Computed values

With HSE06, we obtain for a neutral Pt vacancy defect (Vac_Pt) (next to 4 Pt, 7 Zn and 1 Zr) in ZrPt₆Zn₅ [#12] (36-atom cell, from the pure elements) (remark: doubtful: it includes the strain energy of another functional's geometry) a formation enthalpy of 2.06 eV. Calculations on a neutral Rh vacancy in YbRhIn5 [P4/mmm] (28-atom cell, from the pure elements) with GGA-PBEsol yield a formation enthalpy of 1.68 eV. With r²SCAN+rVV10, we obtain for a neutral Cu vacancy defect (Vac_Cu) in Hf₂FeCu [#225] (32-atom cell, from the pure elements) (remark: doubtful: it includes the strain energy of another functional's geometry) a formation enthalpy of 1.45 eV. With rev-vdW-DF2, we obtain for a neutral Se vacancy defect (Vac_Se) in MoSSe [#51] (24-atom cell, from the pure elements) a formation enthalpy of 2.95 eV. Calculations on a neutral Si vacancy defect (Vac_Si) in Ge₃Si [#122] (64-atom cell, Ge-rich) with PET-MAD-S 1.6 (machine-learned potential) yield a formation enthalpy of 2.57 eV. Calculations on a neutral Se vacancy defect (Vac_Se) (site 3 of 6) in Ga₈TeSe₆S [#156] (48-atom cell, from the pure elements) with rVV10 yield a formation enthalpy of 2.69 eV. With HSE06, we obtain for a neutral Pd vacancy defect (Vac_Pd) (4-fold site) in Ba₂Pd₃AgSb₄ [#115] (30-atom cell, from the pure elements) (remark: doubtful: it includes the strain energy of another functional's geometry) a formation enthalpy of 1.33 eV. With GGA-PBEsol, we obtain for a neutral Rh interstitial in Ba4RhO [P2/m] (24-atom cell, from the pure elements) a formation enthalpy of 0.15 eV. With PET-OMAD-S (machine-learned potential), we obtain for a neutral Pt-on-Ge antisite in PtGeTe [Pca21] (24-atom cell, from the pure elements) a formation enthalpy of 2.27 eV. With GGA-PBEsol, we obtain for a neutral Ag vacancy defect (Vac_Ag) (5-fold site) in Ba₂YAg₃Bi₄ [#115] (30-atom cell, from the pure elements) a formation enthalpy of -0.21 eV. With PET-OMat-S (machine-learned potential), we obtain for a neutral V-on-Co antisite in V4Fe3Co [P4/mmm] (32-atom cell, from the pure elements) a formation enthalpy of -0.23 eV. With r²SCAN, we obtain for a neutral H interstitial (Hᵢ) in BaV₂F₆ [#162] (27-atom cell, from the pure elements) (remark: not the ground state) a formation enthalpy of 0.74 eV. Calculations on a neutral W vacancy defect (Vac_W) in Ta₂WRu [#225] (32-atom cell, from the pure elements) with r²SCAN yield a formation enthalpy of 1.89 eV. With GGA-PBEsol, we obtain for a neutral O vacancy defect (Vac_O) (next to 2 Cr and 4 Mg) in Mg₆CrNiO₈ [#123] (32-atom cell, from the pure elements) a formation enthalpy of 5.67 eV. Calculations on a neutral N vacancy defect (Vac_N) (next to 2 Ga and 2 In) in In₂GaN₃ [#20] (24-atom cell, from the pure elements) with r²SCAN yield a formation enthalpy of 2.33 eV. With mBEEF, we obtain for a neutral Ta vacancy defect (Vac_Ta) in TiTaCu₂Ge₄ [#99] (32-atom cell, from the pure elements) (remark: doubtful: it includes the strain energy of another functional's geometry) a formation enthalpy of 2.16 eV. With GGA-PBEsol, we obtain for a neutral S vacancy defect (Vac_S) in Ba₂Fe₂OS₂F₂ [#139] (36-atom cell, from the pure elements) a formation enthalpy of 2.46 eV. Calculations on a neutral H interstitial in K2NbRuO6 [Fm-3m] (40-atom cell, from the pure elements) with HSE06 (remark: doubtful: it includes the strain energy of another functional's geometry) yield a formation enthalpy of -1.60 eV. Calculations on a neutral Sn vacancy defect (Vac_Sn) in SnAl₂O₄ [#40] (42-atom cell, from the pure elements) with rev-vdW-DF2 (remark: doubtful: it includes the strain energy of another functional's geometry) yield a formation enthalpy of 4.75 eV. Calculations on a neutral Ga vacancy defect (Vac_Ga) (site 2 of 5) in Ga₅AlP₅Sb [#25] (24-atom cell, from the pure elements) with r²SCAN+D4 yield a formation enthalpy of 4.65 eV. With HSE06, we obtain for a neutral Se vacancy (next to 1 Ge, 2 In and 1 Sn) in SnGeIn4Se8 [R3m] (28-atom cell, from the pure elements) (remark: doubtful: it includes the strain energy of another functional's geometry) a formation enthalpy of 0.96 eV. With r²SCAN, we obtain for a neutral Au antisite on the Hf site (Au_Hf) in HfZrAu₂ [#99] (32-atom cell, from the pure elements) a formation enthalpy of 1.47 eV. Calculations on a neutral Co-on-Rh antisite in La8Rh3Co [R-3m] (24-atom cell, from the pure elements) with HSE06 (remark: doubtful: it includes the strain energy of another functional's geometry) yield a formation enthalpy of 2.42 eV. With optB88-vdW, we obtain for a neutral Pd-on-Pt antisite (site 4 of 5) in Pt12Pd3Ga [P4/mmm] (32-atom cell, from the pure elements) (remark: doubtful: it includes the strain energy of another functional's geometry) a formation enthalpy of -0.06 eV.